Simulation summary

| formula | symmetry | case | theory | remark | result |
|---|---|---|---|---|---|
| Ca4Zr3O10 member of the Ruddlesden-Popper homologous series | - | (001) film at +2% biaxial strain, space group Pc | PBEsol | not checked against measurements; the Ruddlesden-Popper cell can't hold tilts that may lower it | wavenumber of the lowest-lying optic mode at the Brillouin-zone centre (34-atom cell, no LO–TO splitting) 75 1/cm; frequency of the highest zone-center optical mode (34 atoms per cell, no LO/TO splitting) 732 1/cm |
| low-cristobalite SiO2(101) (single-silanol coverage: 4.9 nm⁻²) | - | loss peak (mostly the O-H stretch of weakly hydrogen-bonded OH bonded to Si; the lower in wavenumber of 2 such) in the infrared difference spectrum (after less before, reacting groups only, field normal to the surface, 20 cm-1 line width) of the step O-H* + Hf(MeCp)2Me(OMe) → O-Hf(MeCp)2Me* + MeOH, simulation cell of 1.6 nm² | r²SCAN+rVV10 | such values missed their lab check in r2SCAN+rVV10; the product may have lower forms | harmonic vibrational frequency 3697 1/cm |
| amorphous indium gallium zinc oxide with an atomic ratio of In:Ga:Zn = 3:1:2 | - | O atom (bonded to 1 In and 2 Ga; 3.64 Å from the defect) at interstitial H (charge -1; as H on metal; nearest metals Zn at 1.6 Å, Zn at 1.8 Å, Zn at 3.0 Å, Zn at 3.6 Å and Ga at 3.7 Å) | r2SCAN | not checked against measurements; a learned potential made the glass; usually not the lowest form at this charge; includes a lasting rearrangement of the glass; without the cell's charged background, about 0.2 eV higher per unit of positive charge; with the core hole its sign may differ | O 1s binding energy shift without final-state effects, relative to the O average in the defect-free film 0.23 eV; initial-state O 1s core-level shift (CLS) from the same atom's binding energy in the pristine structure 0.11 eV |
| 6-atom indium cluster supported on bare β-Mo2N(001) | - | most stable cluster geometry obtained, surface reaction not included | r²SCAN+rVV10 | this method missed its lab check; a larger cell may hold a lower, longer shape; the slab's magnetism may be an artefact | per-atom dissociation energy of the supported cluster into isolated adatoms 0.13 eV; energy cost of splitting off one atom as an isolated adatom 0.03 eV; binding energy per atom relative to free atoms (positive = bound) 3.27 eV; ΔE of fission into supported clusters of size 4 and 2 0.19 eV; ΔE of fission into supported clusters of size 3 and 3 0.00 eV |
| H-terminated Ge(111) (one H per surface Ge atom) | - | etch step (*Ge)SiHCl2 → *GeH + SiCl2(g) (SiCl2 leaving), in-plane cell area of 1.25 nm² | r²SCAN+rVV10 | its k-points omit Γ, so the gap may be too wide | slab valence band maximum (VBM) including surface states, relative to vacuum, before reaction -4.91 eV; lowest unoccupied level of the slab relative to the vacuum level before reaction -3.42 eV; E_HOMO − E_vac of the slab (after the step, any gaseous product desorbed) -4.69 eV |
| hydroxylated monoclinic HfO2(-111), with 2.3 terminal OH and 2.3 bridging OH per nm² | - | band of the symmetric Hf-O stretch of OH bonded to two Hf (one mode per cell) at the reacting site after the step O-H* + MoOCl4 → O-MoOCl3* + HCl, 1.3 nm² cell | rev-vdW-DF2 | other bonds also changed, which the equation doesn't show; the product may have lower forms | mean length of the bonds involved in the stretch 2.126 Å |
| bixbyite In2O3 | Ia-3 | Mo on In's site next to interstitial O, charge +1, C1 symmetry, local vibrational mode: the 3rd highest of 6, mostly of atoms other than the defect's O | RPBE at r²SCAN's lattice | its lab check passed, but had no case like this | harmonic frequency 670 1/cm |
| ferroelectric Pca21-phase ZrO2 with uncompensated V_O (3.12% of O sites) | - | pseudomorphic to the polar phase's (111) plane biaxially strained by +2%, adopting its own minimum-energy orientation, Zr32O62 cell | PBEsol | not checked against measurements | shortest edge length of the pseudo-cubic unit cell 5.086 Å; bpc (apc ≤ bpc ≤ cpc) 5.090 Å; longest cell edge in the pseudocubic setting 5.298 Å |